Calculated properties

When a (001) film of MgFe2O3 (about 13 Å thick, with manganese in place of the outermost iron) is calculated with DFT (PBEsol), the mean distance to the nearest neighbour is 2.084 Å, the height between the outermost atoms is 10.96 Å and the distance from a replaced site to the nearest atom of the rest of the film is 2.100 Å.
We ran DFT (PBE) on the Al3Zn(111) surface [Pm-3m, #221] (t_film = 11.6 Å) and found that its mean distance to the nearest neighbour is 2.836 Å, its distance between the film's outermost nuclei is 9.395 Å and its shortest distance between two atoms is 2.824 Å.
When the dhcp Al(10-10) surface (t_film = 9.9 Å) is calculated with DFT (PBE), the mean distance to the nearest neighbour is 2.823 Å, the distance between the film's outermost nuclei is 8.901 Å and the shortest distance between two atoms is 2.796 Å.
When the (11-20) surface of Li3Ga2 [R-3m] (8.7 Å film) is calculated with DFT (PBEsol), the mean distance to the nearest neighbour is 2.636 Å, the distance between the film's outermost nuclei is 7.155 Å and the shortest distance between two atoms is 2.537 Å.
We ran DFT (PBE) on the trigonal Te(10-11) surface [P3_221, #154] (t_film = 8.4 Å) (remark: doubtful) and found that its mean distance to the nearest neighbour is 2.850 Å and its shortest distance between two atoms is 2.704 Å.
When a (100) film of Ni2GeSi (about 9 Å thick, with V for the outermost Ge) is calculated with DFT (PBEsol), the mean distance to the nearest neighbour is 2.318 Å, the height between the outermost atoms is 7.642 Å and the distance from a replaced site to the nearest atom of the rest of the film is 2.425 Å.
We ran PBE+D3(BJ) on a sheet of InGaSSe [R3m, #160] (number of layers: 3) and found that its mean distance to the nearest neighbour is 2.508 Å, its height between the outermost atoms is 21.04 Å and its mean spacing of the layers is 8.012 Å.
When the RhWO2S2(010) surface [Cmmm, #65] (t_film = 16.0 Å) is calculated with DFT (PBEsol), the mean distance to the nearest neighbour is 2.111 Å, the distance between the film's outermost nuclei is 15.58 Å and the shortest distance between two atoms is 2.020 Å.
When the ordered PbS0.8Se0.2(11-20) surface [R-3m, #166] (t_film = 8.4 Å) is calculated with DFT (PBEsol), the mean distance to the nearest neighbour is 2.737 Å, the distance between the film's outermost nuclei is 6.334 Å and the shortest distance between two atoms is 2.717 Å.
When a sheet of BiSbSTe2 [R3m] (3 layers) is calculated with PBE+D3(BJ), the mean distance to the nearest neighbour is 2.932 Å, the height between the outermost atoms is 26.56 Å and the mean spacing of the layers is 9.684 Å.
We ran DFT (PBEsol) on a (110) film of MgIn (thickness ≈ 9 Å, indexed as {100} in the underlying cubic cell, Ag substituted for the outermost In) and found that its mean distance to the nearest neighbour is 2.916 Å, its height between the outermost atoms is 6.600 Å and its distance from a replaced site to the nearest atom of the rest of the film is 2.852 Å.
We ran DFT (PBEsol) on the FeCoB2(100) surface [I-4m2, #119] (t_film = 7.3 Å) and found that its mean distance to the nearest neighbour is 1.921 Å, its distance between the film's outermost nuclei is 5.742 Å and its shortest distance between two atoms is 1.758 Å.
When the (110) surface of WMoN [Imma] (6.0 Å film) is calculated with DFT (PBE), the mean distance to the nearest neighbour is 2.011 Å, the distance between the film's outermost nuclei is 4.932 Å and the shortest distance between two atoms is 1.922 Å.
When the (010) surface of orthorhombic MgGeN2 [Pna21] (6.6 Å film) is calculated with DFT (PBEsol), the mean distance to the nearest neighbour is 1.860 Å, the distance between the film's outermost nuclei is 5.323 Å and the shortest distance between two atoms is 1.750 Å.
When a sheet of 2H-WSSe (number of layers: 3) is calculated with r²SCAN+D3(BJ), the mean distance to the nearest neighbour is 2.450 Å, the height between the outermost atoms is 16.01 Å and the mean spacing of the layers is 6.389 Å.
When the (11-20) surface of PbCdSSe [R3m] (6.3 Å film) is calculated with DFT (PBEsol), the mean distance to the nearest neighbour is 2.594 Å, the distance between the film's outermost nuclei is 4.588 Å and the shortest distance between two atoms is 2.470 Å.
We ran r²SCAN+D3(BJ) on a sheet of ordered InTe0.5Se0.5 [P3m1, #156] (number of layers: 3) and found that its mean distance to the nearest neighbour is 2.742 Å, its height between the outermost atoms is 22.73 Å and its mean spacing of the layers is 8.652 Å.
When the (11-20) surface of Ni2Cu5 [R-3m] (6.3 Å film) is calculated with DFT (PBE), the mean distance to the nearest neighbour is 2.450 Å, the distance between the film's outermost nuclei is 4.997 Å and the shortest distance between two atoms is 2.354 Å.
We ran DFT (PBEsol) on the CaSb2(100) surface [Cmcm, #63] (t_film = 4.6 Å) and found that its mean distance to the nearest neighbour is 2.959 Å, its distance between the film's outermost nuclei is 6.178 Å and its shortest distance between two atoms is 2.881 Å.
When the Li2RuSb2(010) surface [Cmcm, #63] (t_film = 7.0 Å) is calculated with DFT (PBEsol), the mean distance to the nearest neighbour is 2.719 Å, the distance between the film's outermost nuclei is 4.820 Å and the shortest distance between two atoms is 2.491 Å.
We ran DFT (PBEsol) on the (0001) surface of A-type Lu2O3 [P-3m1] (5.7 Å film) and found that its mean distance to the nearest neighbour is 2.226 Å, its distance between the film's outermost nuclei is 4.162 Å and its shortest distance between two atoms is 2.156 Å.
We ran r2SCAN meta-GGA on the KHg2(110) surface [Imma, #74] (t_film = 10.8 Å) (remark: doubtful) and found that its mean distance to the nearest neighbour is 3.213 Å and its shortest distance between two atoms is 3.038 Å.
We ran DFT (PBE) on the (001) surface of galena (PbS) [Fm-3m, #225] (t_film = 9.0 Å) and found that its mean distance to the nearest neighbour is 2.902 Å, its distance between the film's outermost nuclei is 5.839 Å and its shortest distance between two atoms is 2.885 Å.
When the NbW2Mo3(100) surface [C2/m, #12] (t_film = 19.0 Å) is calculated with r2SCAN meta-GGA, the mean distance to the nearest neighbour is 2.693 Å, the distance between the film's outermost nuclei is 17.31 Å and the shortest distance between two atoms is 2.569 Å.
When the (11-20) surface of Li4AgCuSb2 [R3m] (9.2 Å film) is calculated with DFT (PBE), the mean distance to the nearest neighbour is 2.664 Å, the distance between the film's outermost nuclei is 7.772 Å and the shortest distance between two atoms is 2.577 Å.
We ran DFT (PBE) on a (11-20) film of CaAlSi (approximately 10 Å thick, indexed in the ordered unit cell, with Sr on the outermost Ca sites) and found that its mean distance to the nearest neighbour is 2.695 Å, its height between the outermost atoms is 9.130 Å and its distance from a replaced site to the nearest atom of the rest of the film is 3.164 Å.
When the (110) surface of MgLiBi [F-43m] (4.6 Å film) is calculated with DFT (PBE) (remark: doubtful: the cells may differ in a second way, such as a distortion that only some of them made, so their differences needn't come from the stated change), the mean distance to the nearest neighbour is 2.859 Å, the distance between the film's outermost nuclei is 3.080 Å and the shortest distance between two atoms is 2.855 Å.
When the HfZr2CN2(110) surface [I4mm, #107] (t_film = 9.2 Å) is calculated with DFT (PBE), the mean distance to the nearest neighbour is 2.205 Å, the distance between the film's outermost nuclei is 7.109 Å and the shortest distance between two atoms is 2.098 Å.
We ran DFT (PBE) on a (010) film of Zr3RuW2Si3 (about 12 Å thick ({10-10} on the underlying hexagonal axes), with C for the outermost Si) and found that its mean distance to the nearest neighbour is 2.408 Å, its height between the outermost atoms is 10.24 Å and its distance from a replaced site to the nearest atom of the rest of the film is 2.068 Å.
When the Hf3Ge2(100) surface [P4/mbm, #127] (t_film = 10.7 Å) is calculated with DFT (PBEsol), the mean distance to the nearest neighbour is 2.683 Å, the distance between the film's outermost nuclei is 9.217 Å and the shortest distance between two atoms is 2.591 Å.
We ran DFT (PBEsol) on the ordered Mg0.5Zn0.5Se(11-20) surface [R3m, #160] (t_film = 4.1 Å) and found that its mean distance to the nearest neighbour is 2.401 Å, its distance between the film's outermost nuclei is 2.580 Å and its shortest distance between two atoms is 2.365 Å.
We ran DFT (PBEsol) on the (101) surface of BaIr2P2 [I4/mmm] (3.8 Å film) and found that its mean distance to the nearest neighbour is 2.442 Å, its distance between the film's outermost nuclei is 2.422 Å and its shortest distance between two atoms is 2.246 Å.